r2SCAN gives rhombohedral KNbO3 (R3m) (-4.5% biaxial strain in the (11-20) plane, other dimensions held) a me* of 0.43 m0.
PBEsol predicts that Ba2P2O7 (barium pyrophosphate) (C2/m) has a me* of 0.50 m0.
rSCAN predicts that CsKTeSe (P3m1) (on the lattice of CsRbTeSe) has a me* of 0.34 m0.
rev-vdW-DF2 predicts that ordered Hf0.5Zr0.5S1.75Se0.25 (P3m1) (-1% uniaxial deformation along [0001]) has a me* of 0.62 m0.
r2SCAN predicts that Ag2TiS3 (Cc) (remark: doubtful) has a me* of 1.64 m0.
MGGAC gives M'-yttrium tantalate (P2/c) (shear strain of +2.4% between the [010] and [001] directions) a me* of 1.80 m0.
r2SCAN gives BaCa5O6 (C2/m) (+1.5% equibiaxial strain in (001)) (remark: doubtful) a me* of 0.56 m0.
HSE06 predicts that Al3B2P5 (I-4m2) (using the Al3B2As5 cell parameters) has a me* of 0.38 m0.
rev-vdW-DF2 predicts that CaS2C2O6F6 (R-3) (+2.4% biaxial (0001) strain at constant perpendicular cell length) has a me* of 0.87 m0.
r2SCAN+D3(BJ) gives Lu2CCl2 (R-3m) a me* of 0.49 m0.
r2SCAN predicts that orthorhombic potassium aluminate has a me* of 0.43 m0.
LDA gives ordered Hf0.5Ti0.5O2 (Pm) (using the HfZrO4 cell parameters) (remark: doubtful) a me* of 1.84 m0.
r2SCAN gives ordered Cd0.6Hg0.4S (Imm2) a me* of 0.09 m0.
rMGGAC predicts that C2H6Zn (P2_1/c) (remark: doubtful) has a me* of 1.12 m0.
HSE06 gives Yb2O2S (ytterbium oxysulfide) (P-3m1) (remark: doubtful) a me* of 0.47 m0.
LMBJ gives Al6Sn5 (R-3c) (remark: doubtful: the gap is so narrow that the bands may be inverted) a me* of 0.07 m0.
SCAN predicts that Sn2CdO3 (Pmn2_1) (using the Sn2MgO3 cell parameters) (remark: doubtful) has a me* of 0.30 m0.
optPBE-vdW gives CdZn4S2Se3 (R3m) a me* of 0.11 m0.
HISS gives NaTaO3 (sodium tantalate) (Pm-3m) (using the NaUO3 cell parameters) (remark: doubtful) a me* of 0.50 m0.
MS1 gives fcc argon (Fm-3m) (at 2 GPa) a me* of 0.51 m0. In the lab, Ar (solid, Fm-3m) at ambient pressure shows an electron mass of 0.45 m_e (from Wannier series of methyl iodide impurity, impurity absorption spectra).
PBEsol predicts that K2BaMnV2O8 (P-3m1) has a me* of 1.57 m0.
r2SCAN predicts that zinc silicate-V (Imma) has a me* of 0.32 m0.
r2SCAN gives SrMgBi4O8 (Cm) a me* of 0.63 m0.
HSE06 predicts that ordered Ga0.5Al0.5P0.5As0.5 (P3m1) has a me* of 0.26 m0.
PBEsol gives Rb3RhH6 (Fm-3m) (at 3 GPa) a me* of 0.54 m0.
HSE06+D3 gives PTeF3 (Pmn2_1) (at 8 GPa) a me* of 0.75 m0.
PBEsol gives Ba2ZnSeO6 (R-3m) a me* of 0.31 m0.
r2SCAN predicts that YGaN2 (P3m1) (at 3 GPa) has a me* of 0.16 m0.
r2SCAN gives BaBi2O6 (C2/c) a me* of 0.46 m0.
r2SCAN+D3(BJ) gives AlGa3TeSeS2 (P1) (P1 order with 50% unlike pairs) a me* of 0.39 m0.
r2SCAN+rVV10 gives Ca2SnI6 (R-3m) a me* of 0.40 m0.
PBEsol+D3(BJ) predicts that RbAgF6 (R-3) (remark: doubtful) has a me* of 5.83 m0.